{"formula": "monoclinic S6 Sb3 Y1", "sg": "P2₁/m", "xc": "r2SCAN+rVV10", "compression modulus [GPa]": 35}
{"formula": "monoclinic yttrium sulfide Y₂S₃", "sg": "C2/m", "xc": "r2SCAN meta-GGA", "compression modulus [GPa]": 44}
{"formula": "monoclinic Ac1 Se3 Si1", "sg": "P2₁/c", "xc": "r2SCAN+D4", "compression modulus [GPa]": 44}
{"formula": "CaNiSi3", "sg": "I4mm", "xc": "r2SCAN meta-GGA", "compression modulus [GPa]": 105}
{"formula": "trigonal lanthanum scandium oxide La₂Sc₂O", "sg": "P3̄m1", "xc": "r2SCAN meta-GGA", "compression modulus [GPa]": 45}
{"formula": "Ruddlesden–Popper Sr₃Ti₂O₇", "sg": "I4/mmm", "xc": "r2SCAN+U", "compression modulus [GPa]": 154}
{"formula": "Sc6IrZnO", "sg": "F-43m", "xc": "r2SCAN meta-GGA", "compression modulus [GPa]": 98}
{"formula": "tetragonal Sb1 Te1 Th1", "sg": "P4/nmm", "xc": "r2SCAN+rVV10", "compression modulus [GPa]": 76}